## tantalum arsenide (space group I4₁md, tetragonal), isolated 1.17 nm thick (001) slab, thickness: 8 atomic layers, termination: asymmetric (Ta on top), adsorbate: H (ordered, top side only), coverage: 8.4 atoms/nm²
DFT (r2SCAN) results
density of states at the Fermi level (per atom of the conductor): 0.431 states/(eV atom)

## titanium disilicide (space group Fddd, orthorhombic), W randomly substituted for Ti, 2.9 defects per 100 lattice sites, i.e. 9% of the Ti sublattice
r2SCAN on PBEsol geometries results
density of states at the Fermi level: 0.28 states/(eV atom)

## molybdenum (space group Im3̄m, cubic), Rh randomly substituted for Mo, 12.0 for every 100 atomic sites of the perfect crystal
DFT-PBEsol results
density of states at the Fermi level: 0.80 states/(eV atom)

## cobalt aluminide (space group Pm3̄m, cubic), unsupported nanowire of diameter 2.11 nm with its axis along [100], made, Al₄₄Co₄₄ per period, 88 atoms in total
r2SCAN on rescaled PBEsol geometries results
remark: another spin state competes
density of states at the Fermi level: 0.286 states/(eV atom)

## Ni₂Al₃ (space group P3̄m1, trigonal), unsupported nanowire of diameter 0.61 nm with its axis along [101̄0], made, Al₉Ni₆ per period, 15 atoms in total
DFT (r2SCAN) results
density of states at the Fermi level: 0.239 states/(eV atom)

## cobalt disilicide (space group Fm3̄m, cubic), Ar randomly substituted for Co, 5.8 defects per 100 lattice sites, i.e. 17% of the Co sublattice
LDA on PBEsol geometries results
remark: the lattice partly rebuilt itself on relaxing; a cell changed shape, which a film might not allow
density of states at the Fermi level: 0.28 states/(eV atom)

## Au (space group Fm-3m), free-standing 1.19 nm thick (111) film, 5 atomic layers, with 6.8 F atoms/nm² adsorbed in an ordered layer on the top face
PBEsol + non-self-consistent spin-orbit coupling on rescaled r2SCAN geometries results
density of states at the Fermi level (per atom of the conductor): 0.310 states/(eV atom)

## zirconium trialuminide (space group Pm3̄m, cubic), chemical (antisite) disorder, LRO parameter 0.00, ordered = 1, random = 0
LDA on PBEsol geometries results
remark: the lattice partly rebuilt itself on relaxing; a cell changed shape, which a film might not allow
density of states at the Fermi level: 0.49 states/(eV atom)
energy above the perfect crystal: 0.250 eV/atom

## copper (space group Fm3̄m, cubic), Ge randomly substituted for Cu, 2.9 for every 100 atomic sites of the perfect crystal
LDA on PBEsol geometries results
density of states at the Fermi level: 0.30 states/(eV atom)

## amorphous Co65Ti35, melt-quenched, begun with parallel moments
DFT-PBEsol results
remark: a learned potential made the glass
density of states at the Fermi level: 1.1 states/(eV atom)

## Ta2N (space group P-3m1), free-standing 1.15 nm diameter [2-1-10] nanowire, 24 atoms per repeat, as Ta16N8
RPBE on rescaled r2SCAN geometries results
density of states at the Fermi level: 0.677 states/(eV atom)

## osmium monosilicide (space group Pm3̄m, cubic), unsupported nanowire of diameter 1.18 nm with its axis along [110], made, Os₁₈Si₁₈ per period, 36 atoms in total
PBEsol on rescaled r2SCAN geometries results
remark: functionals differ widely on its moments; its moments gain little, and may vanish with more k-points
density of states at the Fermi level: 0.915 states/(eV atom)